- a-SiO2 with 4.1 OH/nm², reaction O-H* + O-GeH3* → (O)2GeH2* + H2 (later ligand exchange; following O-H* + Ge2H6 → O-GeH3* + GeH4; the grafted Ge is bonded to one O of the surface; GeH3 = germyl), 1.45 nm² cell: r2SCAN+rVV10 (remark: one patch of a glass that a learned potential made) zero-point correction to the activation barrier -0.08 eV
- β2(2×4) GaAs (001) slab with an otherwise bare surface, reaction C(CH3)3* → H* + CH2C(CH3)2(g) (β-hydride elimination; the group's β H atom goes to the As atom that bore the alkyl) at the two atoms of one dimer (As-C(CH3)3 and bare As), the dimer is a top one, 2.55 nm² cell: r2SCAN+rVV10 (remark: other bonds change too; the saddle covers only part of the step; the surface rearranged as it relaxed) zero-point correction to the activation barrier -0.23 eV
- aminated m-HfO2(001) with 3.8 bridging NH2 and 3.8 bridging OH per nm², etch step *Hf + *OH + HCl(g) → *Hf-Cl + H2O(g) (HCl turning OH into H2O), 1.06 nm² cell: r2SCAN+rVV10 (remark: the path doesn't form the gaseous product; the surface is metastable, as it has a lower form) zero-point correction to the activation barrier (from the adsorbed state) -0.05 eV, zero-point correction to the transition-state energy (relative to the separated reactants) 0.00 eV
- β-ZrF4(100) with one added ZrF4 unit, ligand transfer F* + NbCl5 → Cl* + NbFCl4, which hands Cl to the added Zr atom (originally bonded to 6 F), 1.54 nm² cell: r2SCAN+rVV10 zero-point correction to the activation barrier (from the adsorbed state) -0.01 eV, zero-point correction to the transition-state energy (relative to the separated reactants) 0.03 eV, zero-point correction to the adsorption energy before reaction 0.04 eV, zero-point correction to the reaction energy (from the separated reactants to the separated products) 0.00 eV
- clean Al(111), reaction Br* + H* → HBr (ligand's removal by adsorbed hydrogen; following HBr → Br* + H*), 1.10 nm² cell: r2SCAN+rVV10 zero-point correction to the activation barrier (from the start of the path) -0.10 eV, zero-point correction to the reaction energy (to the separated products) 0.01 eV
- fluorinated α-Al2O3(0001) with 15.3 F/nm², ligand transfer F* + SiH2Cl2 → Cl* + SiH2FCl, which hands Cl to a top Al atom (originally bonded to 3 O and 3 F), 1.37 nm² cell: r2SCAN+rVV10 zero-point correction to the activation barrier (from the adsorbed state) -0.01 eV, zero-point correction to the transition-state energy (relative to the separated reactants) 0.01 eV, zero-point correction to the adsorption energy before reaction 0.02 eV
- hydrogen-terminated Si(001)-2×1 surface, reaction GaCH3(g) + H* → GaH(CH3)* (insertion in a surface bond) at a surface Ge atom next to Ge, 2.36 nm² cell: r2SCAN+rVV10 zero-point correction to the activation barrier (from the adsorbed state) -0.02 eV, zero-point correction to the transition-state energy (relative to the separated reactants) 0.02 eV, zero-point correction to the adsorption energy before reaction 0.04 eV, zero-point correction to the reaction energy (from the separated reactants to the product) 0.06 eV
- hexagonal La2O3(0001) hydroxylated to 10.0 OH/nm², reaction O-H* + O-Zr(NEtMe)3* → (O)2Zr(NEtMe)2* + HNEtMe (later ligand exchange; following O-H* + Zr(NEtMe)4 → O-Zr(NEtMe)3* + HNEtMe; the grafted Zr is bonded to one O and one OH of the surface), 1.20 nm² cell: r2SCAN+rVV10 zero-point correction to the activation barrier -0.11 eV, zero-point correction to the reaction energy (to the separated products) 0.04 eV
- Ge(100)-(2×1):H, one H per surface dimer atom, reaction Ge-H* + MgCp2 → Ge-Mg(C5H5)* + CpH (ligand exchange on a hydrogen-ended surface), 1.28 nm² cell: r2SCAN+rVV10 zero-point correction to the activation barrier (from the adsorbed state) -0.06 eV, zero-point correction to the transition-state energy (relative to the separated reactants) -0.05 eV, zero-point correction to the adsorption energy before reaction 0.01 eV, zero-point correction to the reaction energy (from the separated reactants to the separated products) 0.06 eV
- Si(111), with one OH on each top Si atom, reaction O-H* + Ti(NMe2)4 → O-Ti(NMe2)3* + HNMe2 (first ligand exchange), 1.15 nm² cell: r2SCAN+rVV10 (remark: the saddle may be that of another motion) zero-point correction to the activation barrier (from an intermediate) 0.01 eV, zero-point correction to the transition-state energy (relative to the separated reactants) -0.03 eV
- clean Ir(111), reaction Ru(EtCp)2 → C14H17Ru* + H* (dissociative adsorption), 1.02 nm² cell: r2SCAN+rVV10 (remark: other bonds change too) zero-point correction to the activation barrier (from the adsorbed state) -0.14 eV
- H-terminated (110) face of diamond, reaction H* + H* → H2(g) (recombinative desorption) at two bonded surface atoms (C-H and C-H), 1.07 nm² cell: r2SCAN+rVV10 (remark: its electronic state is in doubt; the saddle may be that of another motion) zero-point correction to the activation barrier -0.35 eV
- β-Si3N4(0001) with 6.0 NH2 and 6.0 NH per nm², etch step (*N)2(*NH)SiF + HF(g) + HF(g) → (*N)(*NH)SiF2 + *NH + HF(g) (HF breaking the Si-N back bond (to *N), with a second HF as the proton's relay), 1.50 nm² cell: r2SCAN+rVV10 (remark: the saddle covers only part of the step) zero-point correction to the activation barrier (from the adsorbed state) 0.00 eV, zero-point correction to the transition-state energy (relative to the separated reactants) 0.17 eV
- 5-coordinate surface site on α-AlF3(01-12), ligand transfer F* + SiCl4 → Cl* + SiFCl3, which hands Cl to a top Al atom (originally bonded to 5 F; already with 1 Cl in place of as many F), 1.92 nm² cell: r2SCAN+rVV10 (remark: other bonds change too) zero-point correction to the activation barrier (from the adsorbed state) -0.01 eV, zero-point correction to the transition-state energy (relative to the separated reactants) 0.02 eV
- clean rutile SnO2(110) surface, ligand transfer O* + PF5 → O-PF4* + F*, which hands F to a top Sn atom (originally bonded to 5 O), 1.29 nm² cell: r2SCAN+rVV10 (remark: sensitive to the slab's thickness; the saddle may be that of another motion) zero-point correction to the activation barrier (from the adsorbed state) -0.01 eV, zero-point correction to the transition-state energy (relative to the separated reactants) 0.03 eV
- amorphous HfOF2, ligand transfer F* + Al(CH3)3 → CH3* + AlF(CH3)2, which hands CH3 to a top Hf atom (originally bonded to 6 F), 1.39 nm² cell: r2SCAN+rVV10 (remark: one site of one small amorphous model) zero-point correction to the activation barrier (from the adsorbed state) -0.01 eV, zero-point correction to the transition-state energy (relative to the separated reactants) 0.08 eV, zero-point correction to the adsorption energy before reaction 0.09 eV, zero-point correction to the reaction energy (from the separated reactants to the separated products) -0.01 eV
- (100)-oriented MgO with a clean surface, ligand transfer O* + Hacnac → O-H* + acnac* (acnac = 4-iminopent-2-en-2-olate), which hands acnac to a top Mg atom (originally bonded to 5 O), 1.41 nm² cell: r2SCAN+rVV10 zero-point correction to the activation barrier (from the adsorbed state) -0.12 eV, zero-point correction to the transition-state energy (relative to the separated reactants) -0.11 eV, zero-point correction to the adsorption energy before reaction 0.01 eV
- otherwise clean InAs(110) surface, reaction C2H5* + H* → C2H6(g) (recombinative desorption) at two bonded surface atoms (In-C2H5 and As-H), 1.57 nm² cell: r2SCAN+rVV10 zero-point correction to the activation barrier -0.07 eV, zero-point correction to the reaction energy (to the separated products) 0.08 eV
- clean Ta(110), reaction SiH2Cl* → SiH2* + Cl* (further dissociation; following SiH2Cl2 → SiH2Cl* + Cl*; the grafted Si is bonded to three Ta of the surface), 1.23 nm² cell: r2SCAN+rVV10 (remark: its electronic state is in doubt) zero-point correction to the activation barrier -0.03 eV, zero-point correction to the reaction energy 0.01 eV
- bare monoclinic ZrO2(-111), reaction Sn(NMe2)4 → Sn(NMe2)3* + NMe2* (dissociative adsorption), 1.33 nm² cell: r2SCAN+rVV10 zero-point correction to the activation barrier (from the adsorbed state) -0.03 eV, zero-point correction to the transition-state energy (relative to the separated reactants) -0.02 eV, zero-point correction to the adsorption energy before reaction 0.01 eV, zero-point correction to the reaction energy (from the separated reactants to the product) -0.01 eV
- hydroxylated beta-Ga2O3 (010) surface with 5.8 terminal and 5.8 bridging OH groups per square nanometre, reaction OH* + NH3 → NH2* + H2O (surface group's replacement), 1.37 nm² cell: r2SCAN+rVV10 zero-point correction to the activation barrier (from the adsorbed state) -0.15 eV, zero-point correction to the transition-state energy (relative to the separated reactants) -0.01 eV, zero-point correction to the adsorption energy before reaction 0.14 eV, zero-point correction to the reaction energy (from the separated reactants to the separated products) -0.02 eV
- pristine bixbyite In2O3(111), etch step *InF2 + HF(g) → *InF2-F + H (on 1 O), where F is shared with In and In (HF splitting its H-F bond; once the site has reacted with 2 HF), 1.78 nm² cell: r2SCAN+rVV10 zero-point correction to the activation barrier (from the adsorbed state) 0.06 eV, zero-point correction to the transition-state energy (relative to the separated reactants) 0.10 eV, zero-point correction to the adsorption energy before reaction 0.04 eV, zero-point correction to the reaction energy (from the separated reactants to the product) 0.10 eV
- clean Ge(001)-(2×1), reaction SbH3(g) → SbH2* + H* (dissociative adsorption; SbH2 goes to the Ge atom and H to the Sn atom) at neighbouring atoms of two dimers in one row (bare Ge and bare Sn), 2.56 nm² cell: r2SCAN+rVV10 zero-point correction to the activation barrier (from the adsorbed state) -0.08 eV, zero-point correction to the transition-state energy (relative to the separated reactants) -0.04 eV, zero-point correction to the adsorption energy before reaction 0.04 eV, zero-point correction to the reaction energy (from the separated reactants to the product) 0.03 eV
- amorphous Si2N2O with 1.7 × 10¹⁴ NH2/cm², 3.4 × 10¹⁴ OH/cm² and 3.4 × 10¹⁴ NH/cm², etch step (*NH)2(*O)SiF + HF(g) → (*NH)2SiF2 + *OH (HF breaking the Si-O back bond, with a neighbouring group of the surface as the proton's relay), at the Si that starts bonded to F at 1.59, O at 1.64, N at 1.69 and N at 1.71 Å, whose 1.64 Å bond breaks, 1.18 nm² cell: r2SCAN+rVV10 (remark: one patch of a glass that a learned potential made; one site of one small amorphous model; the surface is metastable, as it has a lower form) zero-point correction to the activation barrier (from the adsorbed state) -0.09 eV, zero-point correction to the transition-state energy (relative to the separated reactants) -0.04 eV, zero-point correction to the adsorption energy before reaction 0.05 eV
- otherwise clean InP(110) surface, reaction AsH2* → AsH* + H* (decomposition of an adsorbed fragment; the group's H moves to a surface P atom that is three or more bonds from its site) at two bonded surface atoms (In-AsH2 and P-H), 1.47 nm² cell: r2SCAN+rVV10 zero-point correction to the activation barrier -0.07 eV
- N-adatom 2×2 surface of GaN(0001), covered with H, reaction Zn(C2H5)2(g) + H* → ZnC2H5* + C2H6(g) (exchange with a surface group; the molecule's C atom bonds to the surface group's H atom, and the rest of the molecule stays on the surface) at a surface N adatom, 1.05 nm² cell: r2SCAN+rVV10 zero-point correction to the activation barrier (from the adsorbed state) -0.12 eV, zero-point correction to the transition-state energy (relative to the separated reactants) -0.12 eV, zero-point correction to the adsorption energy before reaction 0.00 eV, zero-point correction to the reaction energy (from the separated reactants to the separated products) 0.02 eV
- otherwise clean InSb(110), reaction AsH2C(CH3)3(g) + CH3* → AsHC(CH3)3* + CH4(g) (exchange with a surface group; the molecule's H atom bonds to the surface group's C atom, and the rest of the molecule stays on the surface) at a surface In atom, a neighbouring Sb bears H, 1.80 nm² cell: r2SCAN+rVV10 zero-point correction to the activation barrier (from the adsorbed state) -0.08 eV, zero-point correction to the transition-state energy (relative to the separated reactants) -0.07 eV, zero-point correction to the adsorption energy before reaction 0.01 eV, zero-point correction to the reaction energy (from the separated reactants to the separated products) 0.04 eV
- non-crystalline HfF4, ligand transfer F* + HI → I* + HF, which hands I to a top Hf atom (originally bonded to 6 F), 1.39 nm² cell: r2SCAN+rVV10 (remark: one site of one small amorphous model) zero-point correction to the activation barrier (from the adsorbed state) -0.05 eV, zero-point correction to the transition-state energy (relative to the separated reactants) 0.00 eV, zero-point correction to the adsorption energy before reaction 0.06 eV, zero-point correction to the reaction energy (from the separated reactants to the separated products) 0.07 eV
- a-Ta2O5 (4.7 OH/nm²), reaction O-H* + O-Hf(C5H5)(NMe2)2* → (O)2Hf(C5H5)(NMe2)* + HNMe2 (later ligand exchange; following O-H* + HfCp(NMe2)3 → O-Hf(C5H5)(NMe2)2* + HNMe2; the grafted Hf is bonded to one O of the surface), 1.27 nm² cell: r2SCAN+rVV10 (remark: one patch of a glass that a learned potential made; the starting surface has a lower form) zero-point correction to the activation barrier -0.07 eV, zero-point correction to the reaction energy (to the separated products) 0.01 eV
- 4H-SiC(000-1), with one H on each top C atom, etch step (*Si)3CH + CH3(g) → (*Si)3C• + CH4(g) (CH3• taking H), 0.98 nm² cell: r2SCAN+rVV10 (remark: on the hexagonally stacked one of this polytype's two terraces) zero-point correction to the activation barrier (from the adsorbed state) -0.04 eV, zero-point correction to the transition-state energy (relative to the separated reactants) -0.03 eV, zero-point correction to the adsorption energy before reaction 0.01 eV, zero-point correction to the reaction energy (from the separated reactants to the separated products) 0.11 eV
- InN(0001) with H background coverage around the reaction site, reaction Ga(CH3)3(g) + NH2* → NH(Ga(CH3)2)* + CH4(g) (exchange with a surface group; the two bonds swap partners) at a surface In atom, H on three top atoms in four, a neighbouring In bears H, 1.30 nm² cell: r2SCAN+rVV10 (remark: other bonds change too; the surface rearranged as it relaxed) zero-point correction to the activation barrier (from the start of the path) -0.18 eV, zero-point correction to the transition-state energy (relative to the separated reactants) -0.09 eV, zero-point correction to the reaction energy (from the separated reactants to the separated products) -0.03 eV
- zinc-blende-structure ZnS(110), clean, etch step SF4(g) → F (on 1 Zn) + SF3 (on 1 S and 1 Zn) (SF4 breaking its S-F bond), 1.22 nm² cell: r2SCAN+rVV10 zero-point correction to the activation barrier (from the adsorbed state) -0.02 eV, zero-point correction to the transition-state energy (relative to the separated reactants) -0.01 eV, zero-point correction to the adsorption energy before reaction 0.01 eV, zero-point correction to the reaction energy (from the separated reactants to the product) -0.03 eV